Simulation summary

We ran r2SCAN+rVV10 on a surface Ru atom (bonded to H and 9 Ru, and to C of the adsorbate; level with the adsorbate-free surface's top heavy atom; one of 2 alike) beside the adsorbed product of the step ZnEt2 → ZnEt* + Et* on clean Ru(0001) surface (adsorbed at a surface density of 0.99 × 10¹⁴ per cm²) (remark: the product may have lower forms) and found that its bond length d(Ru-H) is 1.95 Å, its shortest Ru-Ru bond distance is 2.59 Å, its longest Ru–Ru bond length is 2.75 Å and its distance from surface Ru to the bonded C atom of the adsorbate is 2.36 Å.